{"formula": "CsKBr2", "sg": "R-3m", "case": "at 1 GPa", "xc": "HSE06", "wavenumber of the lowest-lying optical phonon at the Brillouin zone centre (negative if imaginary) [cm⁻¹]": 64.91}
{"formula": "CaAuAl", "sg": "P-62m", "xc": "r2SCAN", "density ρ [g/cm³]": 6.862, "average nearest-neighbor distance ⟨d_NN⟩ [angstrom]": 2.836, "length of lattice vector a [angstrom]": 7.204, "unit-cell parameter c [angstrom]": 4.265, "Au-site bond length averaged over the 9 nearest neighbours [angstrom]": 2.916}